Simulation summary

Zr2MoRh3 (space group R-3m), neutral Zr vacancy, 24-atom cell, from the pure elements; GGA-PBE; formation energy 2.98 eV
alpha-hafnium nitride chloride, Cl(N)× center, 24-atom cell, from the pure elements; PBE+D3(BJ); formation energy 1.91 eV
α-Si3N4 (space group P31c), neutral O interstitial, 28-atom cell, N-rich; GGA-PBE; formation energy 1.52 eV
trigonal AlGaInN₃ (space group P3m1, No. 156), In(Ga)× center, under -1.5% of biaxial strain in the (0001) plane (on the ordered crystal's own axes), 24-atom cell, from the pure elements; GGA-PBEsol (remark: doubtful: it includes the strain energy of another functional's geometry); formation energy 1.27 eV
GaAlP2 (space group R3m), neutral P vacancy (next to 3 Ga and 1 P), 28-atom cell, from the pure elements; rSCAN (remark: doubtful: it includes the strain energy of another functional's geometry); formation energy 2.76 eV
rock-salt AlAs (space group Fm-3m), neutral As vacancy, 54-atom cell, Al-rich; GGA-PBEsol; formation energy 0.69 eV
CsCl-type RuSi (space group Pm-3m), neutral Si-on-Ru antisite, 32-atom cell, Si-rich; MACE-MPA-0 (machine-learned potential); formation energy 2.59 eV
PbCdTe2 (space group R-3m), neutral Cd-on-Pb antisite, 28-atom cell, from the pure elements; GGA-PBEsol; formation energy 0.16 eV